Calculated properties

| Compound | Space group | System | Functional | Remark | Result |
|---|---|---|---|---|---|
| NaRhSe$_2$ | R3m, #160 | - | DFT (PBEsol) | - | second-order elastic constant C$_{13}$ 37.80 GPa; second-order elastic constant C$_{33}$ 72.69 GPa; second-order elastic constant C$_{44}$ 13.54 GPa; ν (Hill average) 0.329 |
| Ca$_2$N$_2$Sr(11-20) surface | P-3m1, #164 | 11.8 Å thick film | DFT-LDA | - | CBM depth below vacuum 2.35 eV |
| Au$_4$Ga$_4$NiPd$_3$Pt$_4$ | I4mm, #107 | - | DFT (PBEsol) | - | density of states within about 0.4 eV of the Fermi energy 0.302 states/eV per atom; G$_H$ 52.22 GPa; Young's modulus (Voigt–Reuss–Hill average) 143.9 GPa; maximum zone-centre vibrational frequency of the computational cell 255.7 cm^-1; enthalpy of mixing ΔH$_{mix}$ from the P4mm end members PtPdAuGa and PtNiAuGa 9.231 meV atom⁻¹; ν (Hill average) 0.378 |
| AlFe$_5$V$_4$ | P4/mmm, #123 | - | PET-OMat-S (machine-learned potential) | - | G$_H$ 75.01 GPa; Young's modulus (Voigt–Reuss–Hill average) 199.3 GPa; second-order elastic constant C$_{11}$ 267.3 GPa; second-order elastic constant C$_{12}$ 153.0 GPa; second-order elastic constant C$_{13}$ 156.7 GPa; second-order elastic constant C$_{33}$ 273.4 GPa |
| RuCuZn2 | - | (110) film, about 8 Å thick, with Ag for the outermost Cu | MGGAC | - | density of states within about 0.2 eV of the Fermi energy 0.455 states/eV per atom |
| Cu$_2$RuSc$_4$Zn | R-3m, #166 | point defect V$_\text{Sc}^{0}$ (next to 4 Cu, 3 Ru, 6 Sc and 1 Zn), 32-site supercell | r²SCAN+rVV10 | - | density of states within about 0.4 eV of the Fermi energy 0.621 states/eV per atom |
| Ag$_4$LaMg$_5$ | P4/mmm, #123 | point defect Ag$_\text{Mg}^{0}$ (site 2 of 3), vs. pure elements, 40 atoms/cell | TM | doubtful: it includes the strain energy of another functional's geometry | E$_f$ 0.15 eV |
| CV2 | Pbcn | (001) surface, 10.0 Å film | HSE06 hybrid DFT | doubtful: it includes the strain energy of another functional's geometry | surface energy σ 3.34 J m⁻² |
| F$_6$Na$_2$Sn | P-31m, #162 | point defect Sn$_\text{Na}^{0}$, vs. pure elements, 27 atoms/cell | DFT (PBEsol) | - | E$_f$ 4.22 eV |
| ScCu5 | F-43m | Lu substituting for Sc, 1 in 4 | optPBE-vdW | - | substitution energy E$_{sub}$ -0.10 eV |
| ordered Hf$_{3.5}$Zr$_{0.5}$FeNiAs$_2$ | Cm, #8 | - | r2SCAN meta-GGA | - | density of states within about 0.4 eV of the Fermi energy 0.634 states/eV per atom; enthalpy of mixing ΔH$_{mix}$ from the Pm end members Zr$_4$FeNiAs$_2$ and Hf$_4$FeNiAs$_2$ 4.397 meV atom⁻¹ |
| fcc Zr(110) surface | - | 7.9 Å thick film | r2SCAN meta-GGA | - | average nearest-neighbor distance ⟨d$_{NN}$⟩ 3.101 Å; film thickness t from the outermost nuclear positions 6.165 Å; separation of the closest pair of atoms 3.083 Å |
| AlLa$_2$Si | Amm2, #38 | - | DFT (PBEsol) | without LO-TO splitting | highest optical phonon frequency at Γ 342 cm^-1 |
| CoNb(10-10) surface | P6$_3$/mmc, #194 | 4.3 Å thick film | r2SCAN meta-GGA | doubtful | work function Φ 4.20 eV |
| Au$_2$Sn$_2$Zn$_3$ | P6$_3$/mmc, #194 | - | optB88-vdW | - | density of states within about 0.4 eV of the Fermi energy 0.326 states/eV per atom |
| ordered In$_{0.4}$Al$_{0.6}$P$_{0.2}$As$_{0.8}$ | P1, #1 | - | HSE06 hybrid DFT | - | computed largest energy gap near the Fermi level 1.808 eV; computed E$_{LUMO}$ − E$_{HOMO}$ 1.808 eV |